Task: estimate the GGA-PBE result for Cr6BC3 (space group Amm2).
Answer: formation energy -0.16 eV per atom